Compound & Symmetry & Theory & Remark & Result \\
\hline
FrK₂CrO₄ & I4̄2m, no. 121 & HSE06 & doubtful: it includes the strain energy of another functional's geometry & ΔE_f -1.75 eV/atom \\
Rb₂HgGeSe₄ & I4̄2m, no. 121 & GGA-PBEsol & - & harmonic average of the effective mass of holes over crystal directions 0.627 m_e; G_VRH 9.92 GPa; Hill-averaged Young's modulus 25.83 GPa; elastic stiffness constant C11 36.59 GPa; elastic stiffness constant C12 12.40 GPa \\